First-principles data

We ran PBEsol on HSE06 geometries on the $\mathrm{W_{Hf}}$–$\mathrm{Ba_{Hf}}$ center in monoclinic hafnium dioxide (charge +1, spin 1/2, about C1 symmetry, nucleus: Ba with 8 O at 2.41 to 3.27 Å, part of the defect, 4.43 Å from the atom with the most spin) (remark: a lower, rearranged state exists) and found that its ¹³⁷Ba nuclear quadrupole coupling constant is -111 MHz and its integrated spin magnetization in the atom's Voronoi volume is 0.026 electrons.